Computed values

According to LAK on r2SCAN geometries, an O atom (bonded to 2 In, 1 Ga and 1 Zn; 2.98 Å from the defect) at an O vacancy holding two H (charge 0; as two H on metals; the missing O was bonded to 2 In and 2 Zn; nearest metals In at 2.0 Å, Zn at 2.2 Å, In at 2.3 Å, Zn at 2.5 Å and Zn at 3.5 Å) in amorphous InGaZnO4 of low density (5.53 g/cm³) (remark: such values missed their lab check; a learned potential made the glass) has a ¹⁷O quadrupolar coupling constant C_Q of -2.36 MHz.